Simulation summary

ilmenite-type magnesium metasilicate, at 3 GPa by DFT (PBEsol) -> CBM effective mass 0.40 m_0
wurtzite zinc telluride (No. 186), at 1.5 GPa by DFT-LDA -> CBM effective mass 0.09 m_0; vs observed: ZnTe (phase not stated) at ambient pressure: electron mass 0.122 m_e (3.5 K, cyclotron resonance)